ordered Cd0.5Zn0.5O [R3m], neutral vacancy on the Zn sublattice (V_{Zn}) (site 2 of 2), 32-atom supercell by DFT (r2SCAN) → total magnetization of the cell 2 Bohr magnetons, largest on-site spin moment 0.458 Bohr magnetons
m-ZrO2, Ru-on-Zr substitution (Ru_{Zr}), 6.25% Ru doping by DFT (PBEsol) → total magnetization of the cell 2 Bohr magnetons, largest on-site spin moment 1.177 Bohr magnetons
hcp Ni [P63/mmc], Nb substituting for Ni, 1 in 36 by DFT (r2SCAN) (remark: doubtful) → total magnetization of the cell 21.46 Bohr magnetons
MnWN2 [P6_3/mmc], Sb-on-W substitution (Sb_{W}), 1/8 substitution by AM05 (remark: doubtful) → total magnetization of the cell 18.59 Bohr magnetons